Calculated properties

DFT-HSE06 run on ordered Hf₀.₅Ti₀.₅O₂ (P2₁2₁2) finished: calculated band gap Eg = 4.4 eV; vs measured: Hf0.5Ti0.5O2 (orthorhombic, Pbcn): optical gap = 3.42 eV (film, annealed, indirect allowed transition, XPS Hf:Ti 0.38:0.62, optical absorption)
PBE+D3(BJ) run on BaCaSi4 (C2221), (110) surface, 19.5 Å film (remark: doubtful: it includes the strain energy of another functional's geometry) finished: γ_surf = 0.9 J/m^2
DFT-PBEsol run on ordered Sr₀.₇₅Ca₀.₂₅Pb₃ (Im3̄m) finished: calculated band gap Eg = 0.0 eV
PW91 run on karrooite (MgTi₂O₅) (Cmcm), (001) surface plane, 15.0 Å film finished: conduction band minimum below the vacuum level = 3.9 eV
DFT (LDA) run on Ni1 Pt1 Si2 Ti2 (Pmc2₁), neutral missing Si atom (site 2 of 2), 24-atom cell, from the pure elements (remark: doubtful: it includes the strain energy of another functional's geometry) finished: E_form = 4.0 eV
DFT-PBEsol run on As4 Mg2 Si1 Sn1 (C2), neutral missing Sn atom, under -3% of biaxial strain in the (110) plane, 32-atom cell finished: avg. 1NN radial relaxation around the defect (+ outward, − inward) = -0.558 Å, largest atomic shift in the host crystal = 0.817 Å
DFT-r2SCAN run on ordered SnS₁.₂₅Se₀.₇₅ (R3m), neutral missing Se atom, 24-atom cell finished: avg. 1NN radial relaxation around the defect (+ outward, − inward) = 0.053 Å, largest atomic shift in the host crystal = 0.608 Å
MACE-MPA-0 (machine-learned potential) run on Sr2SeS (P4/nmm), neutral Sr vacancy (next to 1 S and 5 Se), 32-atom cell, from the pure elements finished: E_form = 5.5 eV
revPBE run on N1 Zr1(101̄0) slab (P6₃/mmc), 8.2 Å film finished: work function = 3.3 eV; vs measured: N1 Zr1 (Fm-3m): work function = 3.9 eV
DFT (LDA) run on Ti3MoSi2C6 (C2), neutral C vacancy (site 1 of 3), 36-atom cell finished: electronic DOS in a window of about ±0.4 eV centered on the Fermi energy = 0.482 states/eV per atom
rev-vdW-DF2 run on Si1 Sr1(100) slab (Cmcm), 4.7 Å film finished: electronic DOS in a window of about ±0.2 eV centered on the Fermi energy = 1.217 states/eV per atom
DFT-r2SCAN run on As1 B2 N1 (Pm), Si on the B site (site 6 of 6), 16.7% Si finished: electronic DOS in a window of about ±0.4 eV centered on the Fermi energy = 0.135 states/eV per atom
SevenNet-l3i5 (machine-learned potential) run on AlB2-type NbB₂(112̄0) slab, 9.3 Å film finished: γ_surf = 2.0 J/m^2
DFT-PBE run on HfPbSi4N8 (P1) finished: mean atomic volume = 11 A^3/atom
DFT-PBE run on Sc8Al7Au (Fd-3m), far pair finished: electronic DOS in a window of about ±0.4 eV centered on the Fermi energy = 0.658 states/eV per atom
rev-vdW-DF2 run on Bi1 Ge2 Sb3 Te8 (P1) finished: calculated electronic gap between occupied and empty levels = 0.000 eV